Calculated properties

## MnSb₂Sr(101) surface (space group #129), 8.1 Å film
MACE-MPA-0 (machine-learned potential) results
remark: not the ground state
E_surf: 0.44 J/m^2

## Ir₂NbRu (space group #123), substitutional nickel impurity at the iridium site (Ni_Ir), 1 in 16
DFT-r2SCAN results
DOS near EF (about ±0.4 eV): 0.657 states/eV per atom